Sn substituting for Ga, with H added, near the a-HfO2/a-InGa3Zn2O8 interface, 1.4 Å from interface 1 on the amorphous InGa3Zn2O8 side | r²SCAN (remark: one site in one model; includes a wider rearrangement of the stack; the passivant doesn't stay bonded at the defect; not checked against measurements) | H binding energy relative to interstitial H 4.9 Å into a-InGa3Zn2O8, positive if bound, E_F at the VBM of a-InGa3Zn2O8 0.76 eV | E_bind (> 0 if bound) relative to interstitial H 4.9 Å into amorphous InGa3Zn2O8, E_F at CBM (a-InGa3Zn2O8) 0.76 eV